Calculated properties

GdVO₄ (I4₁/amd, no. 141) by r2SCAN meta-GGA => area-weighted mean surface energy from the Wulff construction 0.76 J m⁻², surface area fraction of the dominant form on the equilibrium crystal shape 66 %, flatness of the crystal's equilibrium form 1, elongation of the Wulff shape 1.76, sphericity (Wulff construction) 0.84, 5 nm particle formation energy -3.158 eV atom⁻¹
GdBiO₃ (R-3, no. 148) by r2SCAN meta-GGA => magnetic moment 0.00 Bohr magnetons per atom
CoNi₈Cu₆ (P-3m1, no. 164) by r2SCAN meta-GGA => volume per atom 10.9 Å3/atom
Ca₇AgCu₆O₁₂Cl₄ (P1, no. 1) by r2SCAN+rVV10 => density 4.48 g/cc, ΔE vs. competing phases 95 meV atom⁻¹, cohesive energy 4.71 eV atom⁻¹, total density of states (TDOS) at E_F 0.13 per eV per atom
InAs3O6 (P-1), Ge on As's site by r2SCAN+rVV10, against HSE06's band edges (remark: relaxed again to an a axis 8% shorter than its try's) => defect donor level below the conduction band edge 2.44 eV, defect acceptor level above the valence band edge 2.05 eV, depth of the deepest CTL from the closest band edge 2.05 eV
ZrTa₂O₇ (Cm, no. 8) by HSE06 hybrid DFT => theoretical band gap 4.45 eV
MgRuB2 (Pnma), (101) surface by r2SCAN meta-GGA => E_vac − E_F 3.53 eV
BiCuSe₂ (P-3m1, no. 164) by r2SCAN+rVV10 => heat of formation -0.30 eV atom⁻¹; vs experiment: BiCuSe2 (phase not stated): formation enthalpy -105.9 kJ/mol (298 K, EMF)
Zn₂NCl (P-3m1, no. 164) by r2SCAN+D4 => magnetic moment 0.00 Bohr magnetons per atom
Cu7Se4 (Pnma) by r2SCANh => density 6.64 g/cc, ΔE vs. competing phases 10 meV atom⁻¹
BaCaSi2N4 (Pbcm) by r2SCAN+rVV10 => density 4.35 g/cc, cohesive energy 5.57 eV atom⁻¹
BiSnSe₃ (P2₁/m, no. 11) by r2SCAN+rVV10 => density 6.76 g/cc, ΔE vs. competing phases 50 meV atom⁻¹, cohesive energy 3.22 eV atom⁻¹, total density of states (TDOS) at E_F 0.46 per eV per atom
Hf₄C₃O (Pm-3m, no. 221) by r2SCAN meta-GGA => theoretical band gap 0.00 eV
Mg₃CdS₄ (Pmn2₁, no. 31), (230)-oriented surface by r2SCAN+rVV10 => surface energy per unit area 0.69 J m⁻²
GeSi₄C₅ (I-4, no. 82) by HSE06 hybrid DFT => magnetic moment 0.00 Bohr magnetons per atom
TiPd4Zn3 (P21/m), (001) surface by PET-MAD, on structures that it relaxed and DFT didn't (remark: on (001), C next to Pd, O to Zn) => energy barrier for dissociating gaseous CO₂ on the surface from a machine learning force field (MLFF), with structures optimised by the same model 0.98 eV, activation energy for CO₂* dissociation (ML potential energies and geometries) 1.19 eV, E_TS for CO₂ dissociation (relaxed and evaluated with an ML potential) 0.98 eV